DFT results

HSE06 + transition-state theory with a kT/h prefactor gives a Si dangling bond back-bonded to three Si atoms near the SiO2/Si(001) interface (model 3) (0.8 Å into the Si from interface 2, total charge 0, reaction: Si• + H2 → Si-H + H) (remark: one path at one site in one model; this method missed its lab check) a lg(k_f/s⁻¹), ZPE-corrected, at 125 °C of 0.4 and a lg(k_f/s⁻¹), ZPE-corrected, at 400 °C of 5.8.